[DFT (r2SCAN)] InAs (indium arsenide) [F-43m, cubic], shear displacement of 1/6[11-2] across the (111) slip plane, glide set, free-hole concentration of 2×10²⁰ cm⁻³: magnitude of the slip vector = 2.494 Å
[DFT (r2SCAN)] Al3Sc (scandium trialuminide) [Pm-3m, cubic], shear displacement of 1/6[11-2] across the (111) slip plane, 2.43 Å between the planes across the cut, 3% out-of-plane tensile strain, constant-stress enthalpy including the work term of the normal load: magnitude of the slip vector = 1.668 Å
[DFT (r2SCAN)] RuAl (ruthenium aluminide) [Pm-3m, cubic], slip along [001] on the (100) plane: magnitude of the slip vector = 2.983 Å
[DFT (r2SCAN)] CdTe (cadmium telluride) [F-43m, cubic], shear displacement of 1/2[1-10] across the (111) slip plane, shuffle set, 3% tensile strain normal to the slip plane, including work against the constant normal stress: magnitude of the slip vector = 4.637 Å
[DFT (r2SCAN)] Hf [P63/mmc], slip by 1/3[-12-10] on (10-10), under 3% compressive strain along the plane's normal, counting the work against that constant stress: magnitude of the slip vector = 3.198 Å
[DFT (r2SCAN)] C (carbon) [Fd-3m, cubic], shear displacement of 1/2[1-10] across the (111) slip plane, on the shuffle plane, hole density n_h = 2×10²⁰ /cm³ (free carriers): magnitude of the slip vector = 2.517 Å
[DFT (r2SCAN)] BN (boron nitride) [F-43m, cubic], shear displacement of 1/6[11-2] across the (111) slip plane, glide set, ε_xx = ε_yy = +2% with z along the slip-plane normal: magnitude of the slip vector = 1.503 Å
[DFT (r2SCAN)] Ti [P63/mmc], slip by 1/3[2-1-10] on (0001): magnitude of the slip vector = 2.936 Å
[DFT (r2SCAN)] Pb (lead) [Fm-3m, cubic], shear displacement of 1/2[1-10] across the (110) slip plane: magnitude of the slip vector = 3.532 Å
[DFT (r2SCAN)] InP [F-43m], slip by 1/6[11-2] on (111), in the glide set: magnitude of the slip vector = 2.412 Å
[DFT (r2SCAN)] CoSi2 (cobalt disilicide) [Fm-3m, cubic], slip along [100] on the (001) plane, glide-plane interlayer distance 1.36 Å, biaxially compressed by 2% parallel to the slip plane: magnitude of the slip vector = 5.209 Å
[DFT (r2SCAN)] Ge (germanium) [P63/mmc, hexagonal], shear displacement of 1/3[-12-10] across the (10-10) slip plane, narrowly spaced planes, interplanar spacing 1.15 Å: magnitude of the slip vector = 3.997 Å
[DFT (r2SCAN)] HfN (hafnium nitride) [Fm-3m, cubic], shear displacement of 1/2[1-10] across the (110) slip plane: magnitude of the slip vector = 3.200 Å
[DFT (r2SCAN)] MgO (magnesium oxide) [Fm-3m, cubic], shear displacement of 1/2[1-10] across the (110) slip plane, ε_∥ = −2% (biaxial, in-plane, tension positive): magnitude of the slip vector = 2.913 Å
[DFT (r2SCAN)] FeAl (iron monoaluminide) [Pm-3m, cubic], slip along [001] on the (100) plane: magnitude of the slip vector = 2.844 Å
[DFT (r2SCAN)] SiC [F-43m], slip by 1/2[1-10] on (111), in the glide set: magnitude of the slip vector = 3.080 Å
[DFT (r2SCAN)] WSi2 (tungsten disilicide) [I4/mmm, tetragonal], slip along [100] on the (011) plane, slip between atomic layers 0.97 Å apart, 2% in-plane biaxial tension: magnitude of the slip vector = 3.276 Å
[DFT (r2SCAN)] Re [P63/mmc], slip by 1/3[-12-10] on (10-10), under 3% compressive strain along the plane's normal, counting the work against that constant stress: magnitude of the slip vector = 2.759 Å
[DFT (r2SCAN)] PtAl2 (platinum dialuminide) [Fm-3m, cubic], slip along [100] on the (001) plane, interlayer distance across the slip plane: 1.48 Å: magnitude of the slip vector = 5.906 Å
[DFT (r2SCAN)] PbSe [Fm-3m], slip by 1/6[-1-12] on (111): magnitude of the slip vector = 2.522 Å
[DFT (r2SCAN)] TiAl [P4/mmm], slip by 1/2[1-10] on (111): magnitude of the slip vector = 2.812 Å
[DFT (r2SCAN)] AlSb (aluminum antimonide) [F-43m, cubic], shear displacement of 1/2[1-10] across the (111) slip plane, on the shuffle plane, hole density n_h = 10×10²⁰ /cm³ (free carriers): magnitude of the slip vector = 4.368 Å
[DFT (r2SCAN)] ZrSi2 (zirconium disilicide) [Cmcm, orthorhombic], slip along [001] on the (010) plane, glide-plane interlayer distance 1.54 Å, c the shortest and b the longest cell axis: magnitude of the slip vector = 3.666 Å
[DFT (r2SCAN)] CoSi (cobalt monosilicide) [P213, cubic], slip along [110] on the (001) plane, interlayer distance across the slip plane: 1.28 Å: magnitude of the slip vector = 6.198 Å